Task: estimate the DFT (r2SCAN) result for tetragonal intermetallic Sc5AgGa2 [I4/mcm, no. 140].
Answer: interband ε2 (3 eV) 8.5 and interband ε2 (5 eV) 6.0